r2SCAN gives Ta4Nb2C5 in C2/m a D$_{calc}$ of 12.15 g/cm³, an energy above the lowest-energy combination of other phases of 5 meV per atom, a cohesive energy (E$_{coh}$) of 8.23 eV atom⁻¹ and a density of states at the Fermi level of 0.33 per eV per atom.
r2SCAN gives Y$_{8}$Si in No. 14 (remark: the magnetic order is undecided) a net magnetic moment μ of 0.51 μ_B/atom.